Calculated properties

In experiments on ZnS (zinc blende, F-43m), the band gap is 3.7 eV. Calculations on 15R-ZnS [R3m] with LDA yield a calculated Eg (direct) of 1.911 eV.
Calculations on cubic AlFeOsTi [F4̄3m] with r2SCAN yield a magnetization M of 0.24 μB/atom.
With SevenNet-0 (machine-learned potential), we obtain for orthorhombic Au₃SrBaGe₄As [Pmm2] an E_f of -0.48 eV/atom.
With MS0, we obtain for Co2P2O7 [C2/m] a max. atomic spin moment ms of 2.760 μ_B.
With MACE-MPA-0 (machine-learned potential), we obtain for Co11Si5 [Pm-3m] a longitudinal wave speed cL in a polycrystal of 6.534 km s⁻¹, a vt (polycrystal) of 2.824 km s⁻¹ and a Debye temperature from elastic constants of 431.4 K.
With HSE06+BSE, we obtain for tetragonal Sr₂TeSe₂ [I4/mmm] a lowest direct exciton binding energy of 0.332 eV.
Calculations on β-MgMoO4 [C2/m] with HSE06 yield an a of 10.29 Å, a b lattice parameter of 9.297 Å, a unit-cell parameter c of 7.030 Å, a crystallographic density Dx of 3.800 g/cm³, an average nearest-neighbor distance ⟨dNN⟩ of 1.799 Å and an angle between the a and c axes of the conventional cell of 106.8 deg.
With EAM (force field), we obtain for rhombohedral Cu₄W [R3̄m] (in the unit cell of WPd₄) a Hill shear modulus of 17.61 GPa, a VRH Young's modulus of 48.76 GPa, a c11 of 134.4 GPa, a c12 of 77.64 GPa, a c13 of 39.46 GPa and a c33 of 85.38 GPa.
Calculations on orthorhombic NiPtFe₄ [Cmmm] with PBEsol+SOC yield an electronic DOS in a window of about ±0.2 eV centered on the Fermi energy of 0.926 states/eV per atom, a max. atomic spin moment ms of 2.561 μ_B and a largest absolute orbital contribution to an atom's magnetic moment of 0.064 μ_B.
Calculations on orthorhombic PdLi₂Sr [Cmcm] with HSE06 yield an E_f of -0.38 eV/atom.
With rVV10, we obtain for PtHg4Cu3 [Pmmm] an electronic DOS in a window of about ±0.2 eV centered on the Fermi energy of 0.295 states/eV per atom.
With SOGGA, we obtain for monoclinic Sn₂CdMgCs₄ [C2/m] an average volume per atom of 44.0 Å^3/atom.
With mTASK, we obtain for monoclinic Al₂MgSe₂S₂ [C2] a calculated Eg (direct) of 4.666 eV.
Calculations on rhombohedral GaAu₂PdSc₄ [R3̄m] with LAK (remark: doubtful: it includes the strain energy of another functional's geometry) yield an E_f of -0.74 eV/atom.
Calculations on HgBe4Se2Te3 [R3m] with HSE06 yield an average volume per atom of 22.5 Å^3/atom.
Calculations on tetragonal Cr₃Ta₂ [I4/mmm] with SevenNet-0 (machine-learned potential) yield an average volume per atom of 14.2 Å^3/atom.
Calculations on trigonal AlIn₃Sb₂As₂ [P3m1] with PET-MAD-S 1.6 (machine-learned potential) yield an average volume per atom of 30.2 Å^3/atom.
With PBEsol, we obtain for orthorhombic InAu [Pnma] an electronic DOS in a window of about ±0.2 eV centered on the Fermi energy of 0.278 states/eV per atom.
Calculations on monoclinic Cu₂TiIn₃O₆ [C2/m] with WC (remark: doubtful: it includes the strain energy of another functional's geometry) yield an E_f of -1.29 eV/atom.
Calculations on tetragonal AuNi₂Ta₂ [P4/mbm] with PBEsol yield an electronic DOS in a window of about ±0.2 eV centered on the Fermi energy of 0.920 states/eV per atom.
Calculations on Co3Zn2Si [P-3m1] with PET-OMat-S (machine-learned potential) (remark: without LO-TO splitting) yield a top zone-centre optical mode of 299 1/cm.
Calculations on hexagonal PuCsCO₅ [P6₃/mmc] with MACE-MPA-0 (machine-learned potential) yield an E_f of -2.47 eV/atom.
With PBEsol, we obtain for Zr2PtNi [Amm2] an average volume per atom of 17.6 Å^3/atom.
Calculations on tetragonal Ni₅Pd₂Fe [I4/mmm] (at a pressure of 1.5 GPa) with r2SCAN yield an electronic DOS in a window of about ±0.2 eV centered on the Fermi energy of 0.694 states/eV per atom, a spin polarisation near the Fermi level of -55.14 % and a max. atomic spin moment ms of 3.117 μ_B.
With LDA, we obtain for MoCrGaC [P-3m1] an electronic DOS in a window of about ±0.2 eV centered on the Fermi energy of 0.782 states/eV per atom.
With r2SCAN, we obtain for rhombohedral CuRhMg₂O₆ [R3] (ε_[112̄0] = +1%, uniaxial) an average volume per atom of 10.0 Å^3/atom.
Calculations on orthorhombic MoWFe₂S₈ [Imm2] with PBEsol+DMFT yield a largest persistent d-electron local moment in the paramagnet of 0.858 μ_B, a largest instantaneous d-shell magnetic moment of 1.855 μ_B and a quasiparticle mass enhancement factor m*/mb of 2.099.
With r2SCAN, we obtain for MnNi5 [P-62m] a bulk modulus K of 192 GPa.
With LDA, we obtain for BaMnCO3F2 [P63/m] (spins alternating (0001) planes) a max. atomic spin moment ms of 4.523 μ_B.
With r2SCAN, we obtain for Mn4NiIn5 [P4/mmm] an optical reflectivity at a wavelength of 589 nm of 55.62 %, an index of refraction at 589 nm of 2.469, an extinction coefficient at 589 nm of 3.197, an index of refraction at 193 nm of 1.042 and an extinction coefficient at 193 nm of 2.352.
Calculations on tetragonal InAgAuCo [I4̄m2] with r²SCAN+rVV10 yield an average volume per atom of 16.8 Å^3/atom.
With r2SCAN, we obtain for Ti2WP2 [P4/mbm] (on the lattice of Ti2WB2) a bulk modulus K of 430 GPa.